Calculated properties

[r2SCAN meta-GGA] monoclinic ordered In₀.₆Al₀.₄Sb [No. 8], neutral Al monovacancy (V_{Al}), supercell size: 30 atoms: mean outward shift of the defect site's first shell of neighbours = -0.298 Å, largest shift of a host atom = 0.422 Å